Calculated properties

La2Rh4InGe3 in P-4m2 | r2SCAN | B0: 133 GPa
Cr1 O8 P2 Ti1 in P1, triclinic | r²SCAN+U | B0: 136 GPa